First-principles data

r2SCAN ΔSCF on r2SCAN+rVV10 geometries predicts that a surface Hf atom (bonded to 6 O, and to Co of the adsorbate; 1.1 Å below the adsorbate-free surface's top heavy atom) beside intact adsorbed CoCp(CO)2 on bare monoclinic HfO2(001) (coverage 0.95 per nm²) (remark: its lab check passed, but had no case like this; the surface is metastable, as it has a lower form; a bond of the surface opens; less sure, as electrons probably drifted into a level that the hole pulls down; less sure for a transition metal in a compound) has a Hf 4f7/2 binding energy shift relative to the substrate peak of -0.30 eV and a final-state (screening) contribution to the Hf 4f7/2 binding energy shift from the substrate line of -0.18 eV.